First-principles data

DFT-HSE06 run on CuZnGaSe3 in Cm, no. 8 finished: volume = 22.5 Å³ per atom
DFT-PBEsol run on RbAgZnS2 in C2/c, no. 15 finished: volume = 23.1 Å³ per atom
DFT-r2SCAN run on Rb2PdSe2 in Immm, no. 71 finished: volume = 29.6 Å³ per atom
EAM (force field) run on PtAl7 in P-1, no. 2 finished: volume = 15.7 Å³ per atom